First-principles data

## Ni2W2Si3Ge [P4mm], +1.5% shear strain between [100] and [001]
PBEsol results
mean density of states in a window of roughly ±0.2 eV centred on EF: 0.745 states/eV per atom
energy difference ΔE with respect to the unstrained lattice: 0.367 meV/atom
shear stress σs: 0.607 GPa

## Ti2S3Te [P3m1]
HSE06+D3(BJ) results
mean density of states in a window of roughly ±0.2 eV centred on EF: 0.227 states/eV per atom

## AlB2-type niobium diboride [P6/mmm], [11-20], [0001] shear strain component = +4.5%
HSE06 results
mean density of states in a window of roughly ±0.2 eV centred on EF: 0.273 states/eV per atom
Fermi-surface average of vF: 10.26 10⁵ m/s

## V5Al2C3 [R-3m], +1.5% shear strain between [1-100] and [11-20]
r²SCAN+D3(BJ)-ATM results
mean density of states in a window of roughly ±0.2 eV centred on EF: 0.501 states/eV per atom